## LaIrSi(100) surface (#198), terminated by Ir over La
r²SCAN results
average surface stress (fxx + fyy)/2 (positive in tension): 0.8 N/m

## NiPt₃Si₄(10-1) surface (#11), terminated by PtSi over Pt
r²SCAN results
average surface stress (fxx + fyy)/2 (positive in tension): 2.9 N/m

## Ba₄YMn₃O₁₂(01-12) surface (#166), terminated by BaO over Ba
r²SCAN results
average surface stress (fxx + fyy)/2 (positive in tension): 0.7 N/m

## Na2AgAs (Cmcm), (100) surface, ending in Na over AgAs
r²SCAN results
average surface stress (fxx + fyy)/2 (positive in tension): 0.5 N/m

## Cd₄BeSe₅(210) surface (#82), terminated by Se over Cd₄BeSe₃
r2SCAN+rVV10 results
average surface stress (fxx + fyy)/2 (positive in tension): 0.2 N/m

## HgCd₂Te₂Se(110) surface (#36), terminated by HgCdTeSe over Cd
r2SCAN+rVV10 results
average surface stress (fxx + fyy)/2 (positive in tension): 0.2 N/m

## La3Si3Cl2 (C2/m), (001) surface, ending in Si over Cl
r2SCAN+rVV10 results
average surface stress (fxx + fyy)/2 (positive in tension): 1.5 N/m

## C₄H₁₄MnN₈O₆(121) surface (#2), terminated by H over H, O, H and CHNO₂
r2SCAN+rVV10 results
average surface stress (fxx + fyy)/2 (positive in tension): 0.7 N/m

## BaLaPt2Zn2 (P-3m1), (10-10) surface, ending in PtZn over BaLa
r²SCAN results
average surface stress (fxx + fyy)/2 (positive in tension): 0.9 N/m

## LaPd₃S₄(100) surface (#223), terminated by a half-occupied layer of LaPd₂ over PdS₄
r²SCAN results
average surface stress (fxx + fyy)/2 (positive in tension): -0.1 N/m

## MnFeGe(001) surface (#59), terminated by Mn over Ge
r²SCAN results
average surface stress (fxx + fyy)/2 (positive in tension): 0.9 N/m

## C40 TaSi₂(10-10) surface, terminated by a half-occupied layer of Ta over 2 Si
r²SCAN results
average surface stress (fxx + fyy)/2 (positive in tension): 1.0 N/m

## TiP(10-11) surface (#194), terminated by a half-occupied layer of P over P and Ti
r²SCAN results
average surface stress (fxx + fyy)/2 (positive in tension): 0.6 N/m

## SnGeO3 (P21/c), (210) surface, ending in 2 O over Sn2Ge2
r2SCAN+rVV10 results
average surface stress (fxx + fyy)/2 (positive in tension): 0.2 N/m

## Mg₄Ag₃(101) surface (#139), terminated by a half-occupied layer of Ag over Ag and Mg
r²SCAN results
average surface stress (fxx + fyy)/2 (positive in tension): 1.1 N/m

## FeSiB (C2/m), (001) surface, ending in Si over Fe
r²SCAN results
average surface stress (fxx + fyy)/2 (positive in tension): 0.9 N/m

## alpha-BaAl₂Ge₂(001) surface, terminated by Ba over Ge
r²SCAN results
average surface stress (fxx + fyy)/2 (positive in tension): 0.1 N/m

## La₃BeVS₇(11-20) surface (#173), terminated by La over LaS₂
r²SCAN results
average surface stress (fxx + fyy)/2 (positive in tension): 0.2 N/m

## Nb3AlC2 (P63/mmc), (10-10) surface, ending in 0.5 Al (out of NbAl) over Nb (out of NbC), C (out of NbC), NbAl0.5 (out of NbAl) and NbC
r²SCAN results
average surface stress (fxx + fyy)/2 (positive in tension): 1.4 N/m

## TiBi(10-10) surface (#194), terminated by Bi over 2 Ti
r²SCAN results
average surface stress (fxx + fyy)/2 (positive in tension): 1.1 N/m

## FeV₂S₄(110) surface (#12), terminated by S over V
r²SCAN results
average surface stress (fxx + fyy)/2 (positive in tension): 0.8 N/m

## CuFe₂InSe₄(001) surface (#121), terminated by a half-occupied layer of Fe over 2 Se
r²SCAN results
average surface stress (fxx + fyy)/2 (positive in tension): -0.5 N/m

## BaVO3 (Pm-3m), (100) surface, ending in half a plane of VO2 over BaO
r²SCAN results
average surface stress (fxx + fyy)/2 (positive in tension): 1.4 N/m

## Pd₃S(112) surface (#63), terminated by Pd over S, Pd and 2 Pd
r²SCAN results
average surface stress (fxx + fyy)/2 (positive in tension): 0.5 N/m